| compound | symmetry | case | theory | remark | result |
|---|---|---|---|---|---|
| Cu<sub>2</sub>GaSe<sub>4</sub>Y | I-42m, No. 121 | - | PBEsol | - | mean atomic volume 23.4 Å³ per atom |
| BrCaHO | P6<sub>3</sub>mc, No. 186 | at the lattice parameters of SrHOBr | HSE06 | - | wavenumber of the lowest-lying optical phonon at the Brillouin zone centre (negative if imaginary) 38.09 cm⁻¹ |
| HfSnZr | I4mm, No. 107 | - | PET-OMat-S (machine-learned potential) | - | ΔE<sub>f</sub> -0.36 eV atom⁻¹ |
| Al<sub>5</sub>Ga | C2, No. 5 | - | r²SCAN+SOC | doubtful: the cell and its end members may not have kept one structure | mixing energy relative to Ga and Al in the R-3m structure -34.02 meV per atom |